Simulation summary

- In4PAsSb2 in Pmm2: DFT-PBEsol calculated VBM–CBM gap 0.00 eV
- ScCaKF<sub>6</sub> in P-6, #174: DFT-PBEsol (remark: doubtful) average electron effective mass 7.07 m₀
- TaSr<sub>2</sub>NO<sub>3</sub> in Cmcm, #63: hybrid DFT (HSE06) calculated min. direct gap 1.970 eV
- LiAgIn2Se2S2 in C2: DFT-PBEsol average volume per atom 24.7 A^3/atom
- Ge<sub>2</sub>N<sub>2</sub>O in Cmc2<sub>1</sub>, #36: r²SCAN+D3(BJ)-ATM ε<sub>s</sub> 7.1
- Al<sub>4</sub>Co<sub>6</sub>NbTa in I4/mmm, #139, -0.75% biaxial strain in the (001) plane: mBEEF average DOS within approximately ±0.4 eV of the Fermi level 0.471 states/eV per atom
- K3HCl2 in P-3m1: DFT-PBEsol formation energy -1.39 eV/atom
- gallium suboxide in P6<sub>3</sub>mc, #186: hybrid DFT (HSE06) calculated VBM–CBM gap 0.00 eV
- SnZn<sub>2</sub>SeS<sub>3</sub> in Cm, #8: DFT-PBEsol average electron effective mass 0.19 m₀
- Sn<sub>4</sub>Ni in I4/mmm, #139, -2.4% biaxial strain in the (001) plane: DFT (r2SCAN) average DOS within approximately ±0.2 eV of the Fermi level 0.423 states/eV per atom, average in-plane normal stress (+ tensile, − compressive) -4.460 GPa
- Ti2NbBi in P4/mmm: DFT (LDA) average volume per atom 17.8 A^3/atom
- potassium niobate in Amm2, #38, +1.2% biaxial strain in the (001) plane: DFT-PBEsol E(ε) − E(0) 3.827 meV per atom, average in-plane normal stress (+ tensile, − compressive) 3.905 GPa
- PdMn3B2 in Fmm2: optB86b-vdW net magnetic moment μ 1.05 μB per atom
- HgLi<sub>4</sub>N<sub>2</sub> in R-3m, #166: DFT (LDA) calculated VBM–CBM gap 0.34 eV
- Ba<sub>2</sub>Se<sub>2</sub>S in P-1, #2: PET-OMat-S (machine-learned potential) average volume per atom 33.9 A^3/atom
- WTiS<sub>2</sub>Te<sub>2</sub> in P-6m2, #187, -2% uniaxial strain along [11-20]: PBEsol+DMFT maximum dynamically screened moment of a d shell in the paramagnetic state 0.149 μ_B, largest instantaneous d-shell moment m<sub>inst</sub> 1.453 μ_B, quasiparticle mass renormalization 1.095